ordered Hf0.5Zr0.5S1.5Te0.5 in P2/m, no. 10, Hf-site Sb (Sb_{Hf}) (4-fold site), 1 in 4 by r2SCAN+D3(BJ) -> lattice parameter along the a axis 6.524 Å, cell parameter along the b axis 3.734 Å, lattice constant c 12.59 Å, average of the 4 shortest interatomic distances from the doping site 2.647 Å, relative change in volume per atom 1.888 %
InGaZnO4 in R3m, no. 160, In-site Rh (Rh_{In}), 1 in 4 by r²SCAN -> lattice parameter along the a axis 3.296 Å, lattice constant c 25.70 Å, average of the 6 shortest interatomic distances from the doping site 2.084 Å, relative change in volume per atom -1.791 %
BiGaO3 in Pnma by r²SCAN -> lattice parameter along the a axis 5.574 Å, cell parameter along the b axis 7.742 Å, lattice constant c 5.408 Å
MoRh2Al in P4/mmm, no. 123 by r²SCAN -> lattice parameter along the a axis 2.823 Å, lattice constant c 6.949 Å, mass density 9.854 g/cm3, average nearest-neighbor distance ⟨dNN⟩ 2.604 Å, shortest interatomic distance 2.559 Å
Sr3In11 in C2/m, no. 12, Sr-site La (La_{Sr}) (12-fold site), 1 in 6 by GGA-PBEsol -> lattice parameter along the a axis 12.28 Å, cell parameter along the b axis 14.07 Å, lattice constant c 4.802 Å, average of the 12 shortest interatomic distances from the doping site 3.607 Å, relative change in volume per atom -1.083 %
SbTeBr in P3m1, no. 156 by r2SCAN+D3(BJ) -> lattice parameter along the a axis 4.186 Å, lattice constant c 6.671 Å
ZrPt2Se3Te3 in Cm, no. 8 by rVV10 -> lattice parameter along the a axis 6.802 Å, cell parameter along the b axis 3.921 Å, lattice constant c 17.21 Å, mass density 7.965 g/cm3, average nearest-neighbor distance ⟨dNN⟩ 2.719 Å, average distance d_avg from Pt to the 6 nearest atoms 2.624 Å
Ta4CoP in I422, no. 97, P-site Te (Te_{P}), 1 in 4 by r²SCAN -> lattice parameter along the a axis 6.185 Å, lattice constant c 4.959 Å, average of the 10 shortest interatomic distances from the doping site 2.699 Å, relative change in volume per atom 3.007 %
Pt4NiCu11 in Fmmm, no. 69 by r²SCAN -> lattice parameter along the a axis 7.365 Å, cell parameter along the b axis 7.366 Å, lattice constant c 14.67 Å
SrZrPd2 in P4/mmm, no. 123 by r²SCAN -> lattice parameter along the a axis 3.441 Å, lattice constant c 7.454 Å
Mo2GaC MAX phase in P63/mmc, Zn substituting for Ga, 1 in 8 by r²SCAN -> lattice parameter along the a axis 3.045 Å, lattice constant c 13.15 Å, average of the 12 shortest interatomic distances from the doping site 2.909 Å, relative change in volume per atom -0.266 %
ordered Hf0.125Ti0.875N in C2/m, no. 12, Ti-site Zr (Zr_{Ti}) (site 4 of 4), 1 in 21 by r²SCAN -> lattice parameter along the a axis 6.073 Å, cell parameter along the b axis 8.590 Å, lattice constant c 6.082 Å, average of the 6 shortest interatomic distances from the doping site 2.190 Å, relative change in volume per atom 1.319 %
CaPdIn4 in Cmcm, no. 63 by r²SCAN -> lattice parameter along the a axis 4.501 Å, cell parameter along the b axis 16.71 Å, lattice constant c 7.540 Å, mass density 7.095 g/cm3, average nearest-neighbor distance ⟨dNN⟩ 2.855 Å, shortest interatomic distance 2.688 Å
In2GaP2As in Pm, no. 6 by r²SCAN -> lattice parameter along the a axis 7.144 Å, cell parameter along the b axis 4.113 Å, lattice constant c 10.09 Å
MnPd2O6 in P-31m, no. 162 by r2SCAN+rVV10 -> lattice parameter along the a axis 5.176 Å, lattice constant c 4.240 Å, mass density 6.141 g/cm3, average nearest-neighbor distance ⟨dNN⟩ 1.939 Å, average distance d_avg from Pd to the 6 nearest atoms 2.005 Å
perovskite KFeF3, K-site Ba (Ba_{K}), 1 in 8 by r²SCAN -> lattice parameter along the a axis 4.130 Å, average of the 12 shortest interatomic distances from the doping site 2.881 Å
BaNbNiAs2 in I-4m2, no. 119, As-site P (P_{As}), 1 in 10 by r²SCAN -> lattice parameter along the a axis 4.022 Å, lattice constant c 13.66 Å, average of the 4 shortest interatomic distances from the doping site 2.384 Å, relative change in volume per atom -0.663 %
BaMnS2O8 in P321, no. 150 by r²SCAN -> lattice parameter along the a axis 5.110 Å, lattice constant c 7.629 Å
NpOs2Si2 in I4/mmm, no. 139 by GGA-PBEsol -> lattice parameter along the a axis 4.109 Å, lattice constant c 9.618 Å
HfCr3Ge2 in P63/mmc by GGA-PBEsol (remark: doubtful) -> lattice parameter along the a axis 3.993 Å, lattice constant c 12.54 Å
Cu2HgSiSeTe3 in Cm, no. 8, Hg-site Zn (Zn_{Hg}), 1 in 4 by r²SCAN -> lattice parameter along the a axis 8.479 Å, cell parameter along the b axis 8.517 Å, lattice constant c 7.156 Å, average of the 4 shortest interatomic distances from the doping site 2.660 Å, relative change in volume per atom -1.360 %
Ta4AuSiC2 in P-6m2, Cd substituting for Au, 1 in 4 by r²SCAN -> lattice parameter along the a axis 3.200 Å, lattice constant c 12.96 Å, average of the 12 shortest interatomic distances from the doping site 3.068 Å, relative change in volume per atom 0.637 %
Cd3Zn4O7 in Cm, no. 8, Zn-site Cu (Cu_{Zn}) (site 3 of 4), 1 in 12 by r²SCAN -> lattice parameter along the a axis 5.789 Å, cell parameter along the b axis 3.342 Å, lattice constant c 19.70 Å, average of the 4 shortest interatomic distances from the doping site 2.000 Å, relative change in volume per atom -0.086 %
In2Ga3Al3N8 in R3m, Cd substituting for Al (site 1 of 3), 16.7% Cd by r²SCAN -> lattice parameter along the a axis 3.034 Å, lattice constant c 60.60 Å, average of the 6 shortest interatomic distances from the doping site 2.383 Å, relative change in volume per atom 3.197 %